When the (0001) surface of hexagonal Se4 V3 (P6₃/m, #176) (film thickness 5.0 Å) is calculated with DFT-r2SCAN, the surface energy σ is 0.74 J/m2.